Within vdW-DF-cx, palladium at the silicon position in SiO2 in P6322, hexagonal (substituted fraction x = 1/12) is found to have a net spin moment of the cell of 2 μB and a largest spin moment on one atom of 0.970 μB.